r2SCAN gives wurtzite AlN with Cr on 4.17% of the cation sites (stress-free, one quasi-random Al46Cr2N48 cell, lowest unconstrained path found for polarization reversal in 48 formula units) (remark: not checked against measurements) a polarization switching barrier of 91.6 meV per formula unit.

r2SCAN predicts that polar orthorhombic (Pca21) HfO2 with Si on 3.12% of the cation sites and uncompensated vacancies on 3.12% of the O sites (stress-free, one quasi-random Hf31SiO62 cell, lowest unconstrained path found for polarization reversal in 32 formula units) (remark: not checked against measurements; the saddle is unconfirmed; a path that begins at a vacancy wasn't tried) has a polarization switching barrier of 43.1 meV per formula unit.